Calculated properties

When the gas-phase reaction between SiBr4 and SiCl2 yielding the insertion product SiBr3SiBrCl2 is calculated with ωB97M-V//ωB97X-D3(BJ) (remark: this method missed its lab check on activation energies), the singlet TS enthalpy relative to isolated reactants (T = 298 K) is 44.7 kJ/mol.
When the reaction Si-O + H2 → Si-H + H-O of one molecule with one Si-O bond in organosilicate glass (SiCOH) with 25% of the bridging O atoms replaced by CH2 (Si32C16O48H32 supercell) (at one 1.63 Å bond picked as typical, with the attacked Si bonded to 4 O, and the leaving O to 2 Si at an angle of 128° to the bond) is calculated with r2SCAN on r2SCAN+rVV10 geometries (remark: not checked against measurements; the glass is a bond-switching model), the pre-reactive complex energy relative to the separated reactants (free molecule and empty glass) is -0.04 eV.
We ran B2GP-PLYP-D3(BJ)//ωB97X-D3(BJ) on cleavage of the HOPO2OH–H bond in gas-phase H3PO4 (parent molecule: phosphoric acid) (remark: not checked against measurements) and found that its BDE at 0 K is 4.77 eV.
When the reaction HfCp(OMe)3 → C8H13HfO3* + H* (by C-H scission; HfCp(OMe)3 = (cyclopentadienyl)trimethoxohafnium) at a full inhibitor layer of acetic acid (bound by AcOH → C2H3O2* + ½ H2; 7.4 per nm²), less one molecule per cell, on bare W(110) surface (1.48 nm² cell, gas at 10 Pa) is calculated with transition-state theory on rev-vdW-DF2//r2SCAN+rVV10 (remark: not checked against measurements; other bonds change too; with estimated vibrations), the base-10 logarithm of the reverse rate coefficient in s⁻¹ at 250 °C is -3.8.
When CH3NC(CH3)(O)O(ads) → CH3C(O)O(ads) + CH3N(ads) on Cu(111) is calculated with r2SCAN+rVV10//rev-vdW-DF2 (remark: not checked against measurements), the reaction energy with each species adsorbed separately is -1.18 eV.
We ran HSE06 on r2SCAN geometries on an O atom (bonded to 4 In; 3.24 Å from the defect) at interstitial H (charge +1; as a hydroxyl; nearest metals Ga at 2.3 Å, Ga at 2.5 Å, In at 2.7 Å, In at 3.1 Å and In at 3.3 Å) in In-Ga-O in the amorphous phase (In:Ga at. ratio 2:1) (remark: such values missed their lab check; a learned potential made the glass; includes a lasting rearrangement of the glass) and found that its ¹⁷O quadrupolar coupling constant C_Q is 1.45 MHz.
We ran HSE06 on interstitial O in amorphous In-Ga-Zn oxide (In:Ga:Zn = 1:4:1) (at a site where it rests at charge 0 as a peroxide ion, with O bonded to Ga at 1.85 Å, and O bonded to Ga at 1.87 Å, Ga at 2.26 Å) (remark: a learned potential made the glass; not checked against measurements, and a related check on crystals missed; the RPA puts such levels lower in energy; one site in one model; includes a lasting rearrangement of the glass) and found that its charge-state transition level (2-/0) under the CBM is 1.42 eV.
We ran rev-vdW-DF2 on solid C4H11ClSi (SMILES C[Si](C)(C)CCl) (molecular crystal, space group Pna21, 4 formula units per primitive cell) (remark: this method missed its lab check on differences between like compounds; melting and decomposition are ignored; this functional's sublimation energies depend on the pseudopotentials) and found that its common logarithm of the equilibrium vapor pressure in Pa at -75 °C is -0.4, its common logarithm of the equilibrium vapor pressure in Pa at -25 °C is 2.6, its common logarithm of the equilibrium vapor pressure in Pa at 25 °C is 4.6 and its T_subl at p_sat = 1 Torr is 239 K.
We ran r2SCAN+rVV10 on tetragonal (P42/nmc) HfO2 with Gd on 6.25% of the cation sites and compensating vacancies on 1.56% of the O sites (clamped to the polar phase's (111) plane at +2% biaxial strain, in its own lowest orientation, one quasi-random Hf30Gd2O63 cell) (remark: the tetragonal cell is distorted, and is tetragonal only on average) and found that its cell volume divided by the number of cation sites is 33.84 Å³ and its average in-plane stress (positive = tensile, negative = compressive) is 2.2 GPa.
When one C atom captured by the Cu monovacancy in CuAl2 (space group I4/mcm) (C next to 5 Al) is calculated with r2SCAN (remark: rough, from a coarse k-mesh), the relaxation volume is 0.8 Å³.
We ran harmonic transition-state theory on r2SCAN+rVV10//rev-vdW-DF2 on the reaction AlHI2* → AlHI* + I* on Al/Ir-terminated IrAl(110) (remark: the same calculation in rev-vdW-DF2 missed its lab check on barriers; a bond is so stretched that an adsorbate may be little more than its pieces; the barrier may be too low, as DFT didn't follow the whole path) and found that its log10 of the rate constant of the forward reaction in s⁻¹ at 200 °C is 9.5, its log10 of the rate constant of the forward reaction in s⁻¹ at 300 °C is 10.0, its log10 of the rate constant of the forward reaction in s⁻¹ at 400 °C is 10.3 and its log10 of the reverse reaction rate per site in s⁻¹ at unit coverages and 300 °C is 4.6.
When an O vacancy in a TiN(111)/monoclinic HfO2(001)/TiN(111) stack (8.4 Å from the electrode's outer plane at interface 1, in the monoclinic HfO2, at a site bonded to 3 Hf, 6.3×10¹³ per cm²) is calculated with LAK (remark: one site in one model), the defect charge state q at the Fermi level of the electrode is 0.00 e and the number of electrons transferred from the defect to the electrode (Bader) is 0.01.
We ran r2SCAN on a Zn atom (bonded to 4 O; 3.47 Å from the defect) at interstitial H (charge -1; as a hydroxyl; nearest metals Zn at 2.2 Å, In at 2.5 Å, In at 2.6 Å, Ga at 2.7 Å and Zn at 2.7 Å) in amorphous In-Ga-Zn oxide (In:Ga:Zn = 2:2:1) (remark: not checked against measurements; a learned potential made the glass; metals trap two of the electrons, and in HSE06 such forms are almost never as stable as charge +1; includes a lasting rearrangement of the glass; without the cell's charged background, about 0.2 eV higher per unit of positive charge; with the core hole its sign may differ) and found that its initial-state Zn 1s binding energy relative to the average for zinc in the defect-free film is 0.39 eV and its initial-state Zn 1s core-level binding energy shift relative to the same atom in the defect-free structure is 0.16 eV.
When zinc blende GaN with Zn on 6.25% of the cation sites and compensating vacancies on 2.08% of the N sites (stress-free, one quasi-random Ga45Zn3N47 cell) is calculated with HSE06 on r2SCAN+rVV10 geometries (remark: this method missed its lab check), the computed band-gap energy (counting any defect levels) is 1.79 eV.
We ran r2SCAN+rVV10 on AlMe3 adsorbed on bare Ge(111), with adatoms and rest atoms (2×2) (coverage 0.60 per nm², intact) (remark: this method missed its lab check; counts from the monomer, though the vapour can be largely dimers; at best metastable, as a reacted form is lower in r2SCAN+rVV10) and found that its electronic adsorption energy ΔE_ads, exothermic negative is -0.96 eV.
We ran r2SCAN-D4//ωB97X-D3(BJ) on the unimolecular gas-phase decomposition of Ir(PF3)2 to Ir(PF3) + PF3 (remark: not checked against measurements) and found that its BDE at 0 K is 1.77 eV.
When the aqueous conversion of [Zn(C2O4)2(H2O)]²⁻ (trigonal bipyramidal, singlet, ligand bound by 4 carboxyl O) to [Zn(C2O4)2]²⁻ (tetrahedral, singlet, ligand bound by 4 carboxyl O) (balanced by liquid water; ligand, in any protonation state: oxalate) is calculated with LC-ωPBE-D3(BJ)/SMD//B3LYP-D4 with no outer waters (remark: not checked against measurements), the standard free energy change ΔG° at 25 °C is 6.1 kJ/mol.
When an interstitial H2O (molecular or as 2 OH) in a-In-Ga-Zn-O with In:Ga:Zn = 3:1:1 (at a site beside a void where it rests at charge 0 as two hydroxyls, with O bonded to In at 2.15 Å, In at 2.19 Å, In at 2.23 Å, and O bonded to Ga at 2.14 Å, In at 2.25 Å, In at 2.32 Å, Fermi level at the conduction band minimum, against water vapour) is calculated with DD-PBE0 (remark: a learned potential made the glass; not checked against measurements, and a related check on crystals missed; without dispersion; one site in one model), the formation energy in charge state 0 is -1.10 eV.
When the H_i–C_O complex in monoclinic HfO2 (space group P21/c) (on the O site with 3 Hf neighbours at a mean 2.08 Å, net spin 1 μB at charge +2 and 0 μB at charge +1) is calculated with r2SCAN (remark: it has rearranged away from the named sites; one charge is never the lowest (negative U); such barriers missed their lab check, and real ones can be far lower), the classical electron capture barrier at charge +2 from the configuration coordinate diagram is 0.94 eV and the Marcus activation energy for electron capture by the defect in charge state +2 is 0.73 eV.
We ran r2SCAN+rVV10 on the reaction Si-Si + H2O → Si-OH + H-Si of one molecule with one Si-Si bond in amorphous Si52N56H16 (a model of Si-rich SiN:H at 13 at.% H concentration) (at one 2.5 Å bond picked as typical, with the attacked Si bonded to 3 N and 1 Si, and the leaving Si to 3 N and 1 Si at angles of 81°, 109° and 133° to the bond) (remark: this method missed its lab check on reaction energies; the glass is a bond-switching model; the attacked bond doesn't fully break) and found that its G(products) − G(reactants) at 25 °C with each gas at 1 bar is 0.09 eV, its G(products) − G(reactants) at 400 °C with each gas at 1 bar is 0.76 eV and its G(products) − G(reactants) at 900 °C with each gas at 1 bar is 1.63 eV.
When the point defect Mg_In in c-In2O3 (charge -1, on the In site with 6 O at 2.18 Å) is calculated with r2SCAN (remark: such values missed their lab check), the initial-state O 1s core-level binding-energy shift relative to the perfect crystal, averaged over 6 atoms 2.1 Å from the defect center is -0.79 eV.
When CaF2 (space group Fm-3m) (fluorite-type structure, in shear on (111) along [11-2], other stresses relaxed) is calculated with r2SCAN (remark: not checked against measurements; approximate; only a few wavevectors were tested), the soft-phonon-limited theoretical strength (true stress) is 7.79 GPa and the engineering shear strain at the onset of instability is 16.3 %.
We ran HSE06 on r2SCAN geometries on an O atom (bonded to 2 In and 2 Zn; 3.79 Å from the defect) at interstitial H (charge -1; as a hydroxyl; nearest metals Zn at 2.4 Å, Zn at 2.4 Å, Zn at 2.5 Å, Ga at 2.8 Å and In at 3.0 Å) in amorphous InGaZnO_x (In/Ga/Zn molar ratio 1/1/2) (remark: such values missed their lab check; a learned potential made the glass; it may ionize in a larger cell; metals trap two of the electrons, and in HSE06 such forms are almost never as stable as charge +1) and found that its ¹⁷O quadrupolar coupling constant C_Q is -2.06 MHz.
When the band of the Hf-O stretch of O bonded to Hf and three Mg (mixed with the skeletal bend at Mg bonded to six O; bend of OH bonded to three Mg; one mode per cell) at the reacting site after the step O-H* + HfCl4 → O-HfCl3* + HCl on hydroxylated MgO(111), with 13.1 bridging OH per nm² (0.9 nm² cell) is calculated with r2SCAN+rVV10 (remark: such values missed their lab check in r2SCAN+rVV10; the product may have lower forms), the harm. freq. is 712 cm-1.
When the gas-phase dissociative electron attachment e⁻ + AsHPh → AsH + Ph⁻ is calculated with PBE0-D3(BJ)//ωB97X-D3(BJ) (remark: not checked against measurements), the reaction threshold energy from thermochemistry at 0 K is 2.17 eV.
We ran PBEsol on wurtzite GaN with B on 16.7% of the cation sites ((0001) film at +3% biaxial strain, one quasi-random Ga40B8N48 cell, uniform polarization reversal through the layered hexagonal structure) and found that its ferroelectric polarization P_s along c, half of the total reversal 2P_s is 134.2 μC cm⁻².
When a two-atom system of uncharged Mo and Pt in free space (lowest electronic state found, spin-unrestricted) is calculated with scalar-relativistic MP2 (remark: unlike r2SCAN's), the 2M_S at R = 1.8 Å is 2.
When the gas-phase reaction WCl5(NHMe2) → WCl5 + HNMe2 is calculated with PBE0-D3(BJ) (remark: this method missed its lab check; spin-orbit coupling is treated only roughly), the bond dissociation enthalpy (BDE) at 298 K is 123.5 kJ/mol and the molar reaction entropy Δ_rS_m at 298 K and 1 bar is 170 J/(mol K).
When the initial uptake of MoO2Br2 with no inhibitor on clean Mo(110) vs. SiOCH modelled as methylated a-SiO2 with 2.8 Si-CH3/nm² and 1.4 OH/nm² (precursor at 10 Pa) is calculated with transition-state theory on r2SCAN+rVV10 (no better than guessing on published processes) (remark: this method missed its lab check on sticking probabilities; first steps on ideal surfaces, not a film's selectivity; one patch of a glass that a learned potential made; the slab may have a lower form; this approach missed its lab check on selectivity; uptake on Mo(110) may be too high), the orders of magnitude by which uptake on Mo(110) is faster than on SiOCH at 250 °C is 6.5, the orders of magnitude by which uptake on Mo(110) is faster than on SiOCH at 400 °C is 6.2 and the orders of magnitude by which uptake on Mo(110) is faster than on SiOCH at 550 °C is 5.9.
When the reaction cyclo[CCHCH(O)CHCH]* + O* → cyclo[CCCH(O)CHCH]* + OH* on Ru(10-11) is calculated with rev-vdW-DF2 (remark: the barrier may be too low, as DFT didn't follow the whole path), the C-H bond length in the transition state (breaking bond) is 1.74 Å, the transition-state H–O distance for the bond being formed is 1.06 Å, the abs(ν_imag) at the TS, rigid slab is 109 cm-1, the net charge on the adsorbate at the saddle point (Bader partitioning) is -1.68 e and the zero-point energy correction to the forward activation energy is -0.11 eV.
We ran HSE06-D3(BJ)//r2SCAN+rVV10 on the reaction Zr(NMe2)4 → Zr(NMe2)3* + NMe2* (Zr(NMe2)4 = tetrakis(dimethylamido)zirconium) at a full inhibitor layer of (dimethylamino)trimethylsilane (bound by SiMe3(NMe2) + H* → SiC3H9* + C2H7N; 3.0 per nm²) on hydroxylated m-ZrO2(-111) surface (4.5 bridging OH/nm²) (1.33 nm² cell) (remark: not checked against measurements; other bonds change too) and found that its reaction energy to the adsorbed products, relative to the separated reactants is 0.89 eV.
When ZrCl4 adsorbate on the clean (110) surface of tantalum (coverage 0.81 per nm², intact) is calculated with r2SCAN+rVV10 (remark: this method missed its lab check; partly dissociated, with a bond stretched by over 18%), the electronic adsorption energy ΔE_ads, exothermic negative is -4.00 eV.